DFT results

C impurity in a 10 nm Ga20In16N36 layer
functional: drift-diffusion with HSE06 capture coefficients and radiative matrix elements, and fixed Auger coefficients
internal quantum efficiency at 1000 A/cm²: 38.0 %